First-principles data

Compound	Space group	System	Functional	Cleavage energy [J/m2]
monoclinic Sb$_{4}$SSe$_{2}$Te$_{3}$	Cm, monoclinic	sheet, 3 monolayers	PBE+D3(BJ)	0.49